DFT results

When Nb5WPtAl (#25) is calculated with HSE06 hybrid DFT (remark: doubtful: it includes the strain energy of another functional's geometry), the ΔH_mix relative to W6PtAl (Pm-3) and Nb6PtAl (Pm-3) is 21.90 meV/atom. We ran DFT (PBEsol) on an indium substitutional on magnesium (In_Mg) in chalcopyrite MgSiP2 (#122) (1 in every 10 substituted) and found that its ΔE_sub is 1.62 eV. We ran DFT (PBEsol) on a neutral vacancy on the indium sublattice (V_In) (site 1 of 3) in Ca2RhIn8 (#123) (33-atom simulation cell) and found that its near-Fermi-level density of states (DOS, window half-width ≈ 0.4 eV) is 0.433 states/eV per atom. We ran rMS-RPBEl on a (100) slab of MgTiIrPt (#119) (4.1 Å thick film) (remark: doubtful) and found that its work function is 4.08 eV. We ran r2SCAN meta-GGA on KMgSbBr6 (P312) and found that its G_VRH is 6.23 GPa, its VRH Young's modulus is 16.35 GPa, its elastic constant C11 is 32.20 GPa, its elastic constant C12 is 16.99 GPa, its elastic constant C13 is 9.98 GPa and its elastic constant C33 is 12.82 GPa. When the (110) surface of LiCl (F-43m) (15.4 Å film) is calculated with r2SCAN meta-GGA, the E_vac − E_CBM is 1.26 eV. When Cs2Sr2AsBi (P4mm) is calculated with HISS, the calculated largest spacing between adjacent energy levels near the Fermi level is 1.670 eV and the calculated E_LUMO − E_HOMO is 1.670 eV. When neutral copper on the aluminum site (Cu_Al) in TiCuAl (#187) (36-atom supercell, elemental reference states) is calculated with r2SCAN meta-GGA, the formation energy is 1.13 eV.